| compound | symmetry | case | functional | remark | result |
|---|---|---|---|---|---|
| cubic Al$_2$Co$_3$Si$_3$O$_{12}$ | No. 230 | - | r2SCAN+U | - | mean on-site force constant Φ$_{ii}$ of Co 101 N/m; mean on-site force constant Φ$_{ii}$ of Al 330 N/m; mean on-site force constant Φ$_{ii}$ of Si 719 N/m; mean on-site force constant Φ$_{ii}$ of O 313 N/m |
| monoclinic Nb$_{12}$O$_{29}$ | - | - | DFT (r2SCAN) | has imaginary modes | phonon ω$_{min}$ (imaginary modes negative) -70 1/cm |
| rhombohedral IrMgSr$_3$O$_6$ | No. 167 | - | hybrid DFT (HSE06) | - | electronic contribution to the dielectric constant 4.21; RI 2.05; birefringence δ 0.127; below-bandgap Fresnel reflectance 0.119; electronic part of the polarisability (α$_{el}$) 18.4 Å³ per formula unit |
| monoclinic sulfur trioxide | No. 14 | electrons as charge carriers | HSE06+SOC | - | S at carrier concentration 1e+18 cm⁻³ and T = 900 K -603 uV/K; S at carrier concentration 1e+19 cm⁻³ and T = 900 K -405 uV/K; S at carrier concentration 1e+20 cm⁻³ and T = 900 K -215 uV/K; S at carrier concentration 1e+21 cm⁻³ and T = 900 K -64 uV/K |